formula, space group, case, functional, result
Zr2S2SeTe, -, "sheet, +6% in-plane biaxial strain", PBE, mean distance to the nearest neighbour 2.693 Å; height between the outermost atoms 3.075 Å; shortest distance from Zr to its first shell of neighbours 2.596 Å; longest distance from Zr to its first shell of neighbours 2.983 Å
willemite-II Si3N4, No. 220, under +3.38% shear between [001] and [110], PBE, mean distance to the nearest neighbour 1.749 Å; shortest distance from N to its first shell of neighbours 1.744 Å; longest distance from N to its first shell of neighbours 1.768 Å
ordered AlSe0.625S0.375, No. 156, lattice parameters set to Ga8Se5S3 values, PBE+D3(BJ), mean distance to the nearest neighbour 2.410 Å; mean distance from the Al site to its 4 nearest neighbours 2.447 Å
ordered Sn0.75Si0.25O2, No. 3, lattice parameters set to Sn3GeO8 values, PBEsol, mean distance to the nearest neighbour 1.925 Å; mean distance from the Si site to its 6 nearest neighbours 1.853 Å
MoSTe, -, "sheet, +1.5% biaxial strain in its plane", PBEsol, mean distance to the nearest neighbour 2.515 Å; height between the outermost atoms 3.329 Å; shortest distance from Mo to its first shell of neighbours 2.424 Å; longest distance from Mo to its first shell of neighbours 2.697 Å
LaScNb2O8, No. 82, "+3% strain along [001], no Poisson relaxation", PBEsol, mean distance to the nearest neighbour 1.951 Å; shortest distance from Nb to its first shell of neighbours 1.873 Å; longest distance from Nb to its first shell of neighbours 1.877 Å
HfZrTi2Si8, C222, +2.4% shear strain between [100] and [001], PBEsol, mean distance to the nearest neighbour 2.582 Å; shortest distance from Ti to its first shell of neighbours 2.604 Å; longest distance from Ti to its first shell of neighbours 2.880 Å
ZrCo6Ge3Si3, No. 187, "+1.6% strain along [1-100], no Poisson relaxation", r2SCAN, mean distance to the nearest neighbour 2.378 Å; shortest distance from Zr to its first shell of neighbours 2.574 Å; longest distance from Zr to its first shell of neighbours 3.119 Å